First-principles data

| Compound | Case | Theory | Remark | Result |
|---|---|---|---|---|
| SiO2(101) surface in the α-cristobalite phase with a silanol number of 4.9 OH/nm² (single silanols) | etch step (*O)SiCl3 + Cl2(g) → *OCl + SiCl4(g) (Cl2 breaking the last Si-O back bond; once the site has reacted with 2 HCl), 1.63 nm² cell | transition-state theory on HSE06-D3(BJ)//r2SCAN+rVV10 with a CCSD(T) cluster correction | r2SCAN+rVV10 missed its lab check on barriers; a lower path may exist | log10 of the reaction rate per free site in s⁻¹ from the gas phase at 1 Torr and 25 °C -51.5; log10 of the reaction rate per free site in s⁻¹ from the gas phase at 1 Torr and 250 °C -28.6; log10 of the reaction rate per free site in s⁻¹ from the gas phase at 1 Torr and 600 °C -16.3; log10(k/s⁻¹) for barrier crossing from the adsorbed state at 25 °C -46.1; log10(k/s⁻¹) for barrier crossing from the adsorbed state at 250 °C -21.5; log10(k/s⁻¹) for barrier crossing from the adsorbed state at 600 °C -8.5 |
| Ge(100)-(2×1) surface with every surface dimer terminated by one I per atom | etch step (*Ge)2(*GeI)GeI + H2O(g) → (*Ge)2GeI(OH) + *GeHI (H2O breaking the Ge-Ge dimer bond), 1.28 nm² cell | transition-state theory on r2SCAN+rVV10 | this method missed its lab check on barriers | log10 of the reaction rate per free site (s⁻¹) from the gas at 1 Torr and 25 °C -28.2; log10 of the reaction rate per free site (s⁻¹) from the gas at 1 Torr and 250 °C -15.2; log10 of the reaction rate per free site (s⁻¹) from the gas at 1 Torr and 600 °C -8.1; log10(k/s⁻¹) from the adsorbed state at 25 °C -22.3; log10(k/s⁻¹) from the adsorbed state at 250 °C -8.2 |